DFT results

Task: estimate the r2SCAN result for the (001) surface of HfO2 (space group P42/nmc) (ending in O over Hf).
Answer: surface formation energy 1.43 J/m²